Calculations on Ti segregated at the Σ3 (112)[1-10] symmetric tilt grain boundary in fcc Ir (Ir-site substitution at the site of greatest compression, GB area per solute 0.72 nm²) with r2SCAN (remark: this method missed its lab check) yield an energy of the segregated solute minus that of the solute on a substitutional site in bulk Ir of 0.20 eV.